Calculated properties

Formula; Case; Method; Remark; Result
BCl* on Ru(0001); -; rev-vdW-DF2; this method missed its lab check; formation energy (gas-phase references: BH₃, HCl, H₂) -2.58 eV
MoCp(NO) adsorbed on Mo(110); -; RPBE//rev-vdW-DF2; the same calculation in rev-vdW-DF2 missed its lab check; formation energy E_f with respect to solid molybdenum and gaseous CH₄, NH₃, H₂O and H₂ 6.99 eV
amorphous indium gallium zinc oxide (In:Ga:Zn = 2:3:1 in atomic ratio) with interstitial fluorine; at a site where it rests at charge -1 as a fluoride ion, with F bonded to In at 2.21 Å, In at 2.23 Å, In at 2.44 Å, In at 2.46 Å, Fermi level at the conduction band minimum, against ½F2; r²SCAN; "a learned potential made the glass; not checked against measurements; one site in one model"; defect formation energy, q = -1 -3.06 eV
an O vacancy near the interface of SiO2 on Si(001) under 1.5% biaxial tension; 2.7 Å into the amorphous SiO2 from interface 1, at a site bonded to 2 Si, Fermi level at the VBM of Si, against O2 molecules; r²SCAN; "one site in one model; not converged with the cell's size; not checked against measurements"; formation energy (q = +2) 9.26 eV
SiHCl₂ on tetragonal MoSi₂(112) with Si termination; -; rev-vdW-DF2; "this method missed its lab check; some starts fell apart, so it may be short-lived"; formation energy (gas-phase references: HCl, SiH₄, H₂) -2.61 eV
CH2CCCHCHCHC adsorbed on Rh(211); -; optB88-vdW//rev-vdW-DF2; the same calculation in rev-vdW-DF2 missed its lab check; formation energy ΔEf with respect to gaseous CH₄ and H₂ 6.08 eV
SiH3 adsorbed on Co(0001); -; optB88-vdW//rev-vdW-DF2; the same calculation in rev-vdW-DF2 missed its lab check; formation energy ΔEf with respect to gaseous SiH₄ and H₂ -1.47 eV
hydrogen interstitial (H_i) in amorphous In-Zn oxide with In:Zn = 1:1; mean over 5 sites with 2 Zn around the site, Fermi level at the conduction band minimum, against ½H2; HSE; "a learned potential made the glass; not checked against measurements; some of its traps are shallow in r2SCAN, and may ionise in a larger cell"; formation energy of the defect with charge -1 (non-hydride configurations excluded at charge -1) 1.42 eV
O interstitial in amorphous InGaZnO₄ (cooling rate 270 K/ps); at a site where it rests at charge 0 as a peroxide ion, with O bonded to Zn at 2.00 Å, In at 2.07 Å, Ga at 2.30 Å, and O bonded to Ga at 1.95 Å, In at 2.31 Å, In at 2.56 Å, Fermi level at the conduction band minimum, against ½O2; DD-PBE0; "a learned potential made the glass; not checked against measurements, and a related check on crystals missed; one site in one model"; defect formation energy, q = 0 1.12 eV
AlFI3 adsorbed on Al-terminated γ-TiAl(110); -; r2SCAN+rVV10//rev-vdW-DF2; "the same calculation in rev-vdW-DF2 missed its lab check; the slab's lower magnetic state isn't used"; ΔE_form (ref. Al(s), HF(g), HI(g), H₂(g)) -6.50 eV
surface ring cyclo[CH(Si)CHCHCHCH] on Si-terminated IrSi(011) (in the setting with b < a < c); -; rev-vdW-DF2; this method missed its lab check; formation energy (gas-phase references: SiH₄, CH₄, H₂) 4.09 eV
CHCHCHCC adsorbed on Si-terminated CoSi2(111) precovered with 16.1 Si per nm²; 1.12 nm² cell; rev-vdW-DF2; this method missed its lab check on clean surfaces; "formation energy ΔEf with respect to gaseous CH₄ and H₂ 7.38 eV; ΔE_ads relative to the clean surface (positive = weaker adsorption) 0.64 eV"
chlorine interstitial (Cl_i) in amorphous In-Ga oxide with In:Ga = 1:1; three-coordinate chloride site when q = -1, r(Ga–Cl) = 2.51 Å, r(In–Cl) = 2.74 and 2.79 Å, EC − EF = 0, ½Cl₂ reference state; DD-PBE0; "a learned potential made the glass; not checked against measurements; one site in one model"; defect formation energy, q = -1 -0.71 eV
O-site F dopant in amorphous InGaZnO (In/Ga/Zn = 1/3/2); replacing O that had bonds to Ga (1.79 Å), Zn (1.94 and 2.10 Å) and In (2.41 Å), n-type limit (EF at CBM), ½F₂ and ½O₂ reservoirs; r²SCAN; "a learned potential made the glass; not checked against measurements; one site in one model"; defect formation energy, q = +1 -0.86 eV
Al(CH₃CH(CH₂)CH₃)Cl bound to the mixed Al–Ni termination of NiAl(110); -; r2SCAN+rVV10//rev-vdW-DF2; the same calculation in rev-vdW-DF2 missed its lab check; ΔE_form (ref. Al(s), CH₄(g), HCl(g), H₂(g)) 0.16 eV
amorphous indium gallium zinc oxide (In:Ga:Zn = 5:1:6 in atomic ratio) with interstitial oxygen; at a site where it rests at charge 0 as a peroxide ion, with O bonded to Zn at 2.05 Å, Zn at 2.16 Å, In at 2.22 Å, and O bonded to Zn at 1.94 Å, Zn at 2.24 Å, In at 2.32 Å, Zn at 2.46 Å, Fermi level at the conduction band minimum, against ½O2; HISS; "a learned potential made the glass; not checked against measurements, and a related check on crystals missed; one site in one model"; "defect formation energy, q = 0 0.81 eV; defect formation energy, q = -2 -1.38 eV"
oxygen vacancy (V_O) close to the interface between amorphous Al₂O₃ and amorphous InGa₃Zn₂O₈; site with 2 Ga and 1 In neighbors in amorphous InGa₃Zn₂O₈, 4.0 Å away from interface 1, electron chemical potential at the a-InGa₃Zn₂O₈ VBM, with respect to O₂ molecules; HSE; "one site in one model; not checked against measurements"; "formation energy (q = +1) 1.69 eV; formation energy (q = 0) 3.83 eV"
CH₃C(CH)N/CoSi(100) with mixed Co/Si termination; -; optB88-vdW//rev-vdW-DF2; the same calculation in rev-vdW-DF2 missed its lab check; formation energy (gas-phase references: CH₄, NH₃, H₂) 2.82 eV
Ru/Si-terminated CsCl-structured RuSi(110) with adsorbed cyclo[CH₂CH₂CH₂CHCHCH]; -; rev-vdW-DF2; this method missed its lab check; formation energy ΔEf with respect to gaseous CH₄ and H₂ 4.83 eV
Ga replacing Hf near the interface of an amorphous HfO₂ layer on amorphous InGaZn₄O₇; 6.1 Å into the amorphous HfO2 from interface 1, at a site bonded to 7 O, Fermi level at the VBM of amorphous InGaZn4O7, against α-Ga and hcp Hf; r²SCAN; "one site in one model; includes a wider rearrangement of the stack; not checked against measurements"; formation energy (q = +1) 6.25 eV
star-C4 adsorbed on Ir(111); star-C4: three bare carbon atoms around a fourth; optB88-vdW//rev-vdW-DF2; the same calculation in rev-vdW-DF2 missed its lab check; formation energy ΔEf with respect to gaseous CH₄ and H₂ 7.44 eV
Pt(CH2CHCH2)(CH2CHCH) adsorbed on Si-terminated PtSi(011) (axes b < a < c); -; rev-vdW-DF2; this method missed its lab check; energy of formation from Pt(s), CH₄(g) and H₂(g) 4.07 eV
Zn(N(CH3)2) adsorbed on W(110); -; optB88-vdW//rev-vdW-DF2; the same calculation in rev-vdW-DF2 missed its lab check; ΔE_form (ref. Zn(s), CH₄(g), NH₃(g), H₂(g)) 0.50 eV
oxygen vacancy (V_O) close to the interface between amorphous Al₂O₃ and amorphous SiO₂; site with 1 Al and 1 Si neighbors in amorphous Al₂O₃, 0.6 Å away from interface 1, electron chemical potential at the a-Al₂O₃ VBM, with respect to O₂ molecules; r²SCAN; "one site in one model; not checked against measurements"; "formation energy (q = +1) 4.28 eV; formation energy (q = 0) 5.55 eV"
CH₃CH(O)CH₂NCH₂ adsorbed on Ni-terminated δ-Ni₂Si(100) (axes b < a < c); -; rev-vdW-DF2; this method missed its lab check; E_f (vs. CH₄(g), NH₃(g), H₂O(g), H₂(g)) 2.94 eV
O-site N dopant in amorphous InGaZnO (In/Ga/Zn = 4/1/1); threefold O site in the pristine host with Ga at 1.82 Å and In at 2.11 and 2.17 Å, EF = EC, ½N₂ and ½O₂ as references; HSE; "a learned potential made the glass; not checked against measurements, and a related check on crystals missed; a single hole may be bound too weakly; one site in one model"; defect formation energy, q = 0 4.79 eV
one added water molecule (whole or as two hydroxyls) in amorphous In-Zn oxide (In:Zn = 5:1); at a site beside a void where it rests at charge 0 as two hydroxyls, with O bonded to In at 2.14 Å, In at 2.16 Å, and O bonded to In at 2.29 Å, In at 2.29 Å, In at 2.34 Å, Fermi level at the conduction band minimum, against water vapour; HSE06 (relaxed in HSE06); "a learned potential made the glass; not checked against measurements, and a related check on crystals missed; without dispersion; one site in one model; includes a lasting rearrangement of the glass"; defect formation energy, q = 0 -0.93 eV
Mo(NH₃)Cl₄ adsorbed on the Mo/N-terminated (001) surface of β-Mo₂N; -; optB88-vdW//rev-vdW-DF2; the same calculation in rev-vdW-DF2 missed its lab check; ΔE_form (ref. Mo(s), HCl(g), NH₃(g), H₂(g)) -7.81 eV
amorphous indium gallium zinc oxide (In:Ga:Zn = 1:1:2 in atomic ratio) with interstitial oxygen; where the defect of charge 0 is a peroxide species, first O coordinated to Zn at 2.01 Å and In at 2.17 Å, second to Zn at 1.97 Å and In at 2.29 Å, EF at the bottom of the conduction band, with respect to 1/2 O₂; DD-PBE0; "a learned potential made the glass; not checked against measurements, and a related check on crystals missed; a single hole may be bound too weakly; one site in one model; includes a lasting rearrangement of the glass"; defect formation energy, q = -1 -0.45 eV
EtCp adsorbed on Al/Co-terminated CoAl(110); -; RPBE//rev-vdW-DF2; the same calculation in rev-vdW-DF2 missed its lab check; formation energy ΔEf with respect to gaseous CH₄ and H₂ 7.88 eV
Ni(cyclo[CCHCHCHCH])(CH2CHCH2) adsorbed on Ni/Si-terminated NiSi(111); -; rev-vdW-DF2; this method missed its lab check; energy of formation from Ni(s), CH₄(g) and H₂(g) 7.15 eV
O-site Cl dopant in amorphous InGaZnO (In/Ga/Zn = 2/1/1); O site, originally CN = 4 with r(O–Zn) = 1.99, 2.02 Å and r(O–In) = 2.15, 2.17 Å, EC − EF = 0, w.r.t. ½Cl₂ and ½O₂; r²SCAN; "a learned potential made the glass; not checked against measurements; one site in one model"; defect formation energy, q = +1 1.62 eV